Computed values

Formula & Case & Functional & Remark & Result \\
\hline
bare Si(100), with buckled dimers (p(2×2)) & reaction H2O → OH* + H* (dissociative adsorption), 1.18 nm² cell & r²SCAN+rVV10 & the path was followed in a higher electronic state & length of the new hydrogen–silicon bond in the reaction product 1.49 angstrom; length of the new oxygen–silicon bond in the reaction product 1.66 angstrom \\
H2* → 2 H* on silicon-terminated tetragonal WSi2(112) precovered with 7.2 fluorine atoms per square nanometre & supercell area of 1.24 nm² & rev-vdW-DF2 & the surface itself rearranges; may include a further rebuilding of the surface & breaking H–H bond length in the transition state 0.91 angstrom; magnitude of the imaginary frequency at the transition state in the rigid-slab approximation 582 cm-1; q_ads(TS), net Bader charge -0.24 e; ΔZPE‡ (forward) -0.01 eV \\
amorphous Si3N4 with 4.3 NH2 and 4.3 NH per nm² & etch step (*N)2(*NH)Si(NH2) + HF(g) + H2O(g) → (*N)(*NH)SiF(NH2) + *NH + H2O(g) (HF breaking the Si-N back bond (to *N), with H2O as the proton's relay), at the Si that starts bonded to N at 1.71, N at 1.71, N at 1.81 and N at 1.85 Å, whose 1.81 Å bond breaks, 1.16 nm² cell & transition-state theory on rev-vdW-DF2//r²SCAN+rVV10 & r2SCAN+rVV10 missed its lab check on barriers; a lower path may exist; its edge-sharing tetrahedra may be unusually reactive; one patch of a glass that a learned potential made; one site of one small amorphous model; the surface is metastable, as it has a lower form & log10 of the rate constant in s⁻¹ for reaction from the adsorbed state at 25 °C -8.7; log10 of the rate constant in s⁻¹ for reaction from the adsorbed state at 250 °C 0.5; log10 of the rate constant in s⁻¹ for reaction from the adsorbed state at 600 °C 5.4 \\
gaseous LaCpH & name: (cyclopentadienyl)hydridolanthanum & ωB97M-V//ωB97X-D3(BJ) & not checked against measurements & adiabatic electron affinity (AEA) 0.56 eV \\
CdTe (cadmium telluride) & tellurium-site fluorine complexed with a cadmium monovacancy, charge state +1 & r2SCAN & such values missed their lab check, which had only other elements & initial-state contribution to the Cd 3d XPS binding-energy shift from the pristine crystal, averaged over 2 atoms 3.0 Å from the defect centre 0.01 eV; Te 3d initial-state CLS (binding-energy scale, perfect-crystal reference) of one atom at a distance of 3.7 Å from the defect centre -0.34 eV; initial-state contribution to the Te 3d XPS binding-energy shift from the pristine crystal, averaged over 2 atoms 3.8 Å from the defect centre 0.77 eV; Cd 3d initial-state CLS (binding-energy scale, perfect-crystal reference) of one atom at a distance of 4.0 Å from the defect centre 0.58 eV; tellurium 3d initial-state chemical shift in binding energy, referenced to the perfect lattice and averaged over the 2 atoms in the lower-valued of 2 distinct sets lying 4.5 Å from the centre of the defect 0.13 eV; initial-state Te 3d core-level binding energy shift relative to the pristine crystal, averaged over 2 atoms at 4.5 Å from the defect center (higher value of 2 inequivalent site types at that distance) 0.40 eV \\
amorphous HfO2 with 6.7 OH groups/nm² & O atom (bonded to C and Ti) of intact adsorbed Ti(OMe)4, 0.84 nm⁻² coverage & PBEsol ΔSCF on r²SCAN+rVV10 geometries & not checked against measurements; one small patch, and a learned potential made the glass; a bond of the surface opens & core-level O 1s binding-energy shift (relative to O bonded to C and Ti in gaseous Ti(OMe)4) -0.52 eV \\
uncoated hexagonal La2O3 (0001) & ordered monolayer of C6H6O (R-OH → RO* + H*, R = phenyl, H* on a surface anion), Γ = 2.99 molecules nm⁻², 2/cell & BEEF-vdW on rev-vdW-DF2 geometries & not checked against measurements; includes a rearrangement of the surface & reaction energy per molecule relative to the uncoated surface and gas-phase molecules (negative = favorable) -1.39 eV \\
GaN (gallium nitride) & gallium-site boron complexed with gallium-site calcium, charge 0, Cs symmetry, local vibrational mode: the 9th highest of 9, in a phonon gap & r2SCAN & its lab check passed, but had no case like this & change in harmonic wavenumber when the defect's boron-11 atom is replaced by boron-10 3.8 cm-1 \\